{"formula": "Zr2Pd3NiAl2", "sg": "P3m1", "case": "neutral nickel vacancy defect, pure-element reservoirs, 32-atom supercell", "xc": "MACE-MPA-0 (machine-learned potential)", "formation energy [eV]": 1.88}